Calculated properties

| Formula | Space group | Functional | Electronic DOS in a window of about ±0.2 eV centered on the Fermi energy [states/eV per atom] |
|---|---|---|---|
| orthorhombic PtZr3N | No. 63 | optPBE-vdW | 0.532 |